{"compound": "tetragonal AgCdInS3", "space_group": "I-42d", "system": "(106) face", "method": "r2SCAN+rVV10", "surface energy σ [J m⁻²]": 0.63}
{"compound": "Mg3CdS4", "space_group": "Pmn21", "system": "(010) surface", "method": "r2SCAN", "surface energy σ [J m⁻²]": 0.55}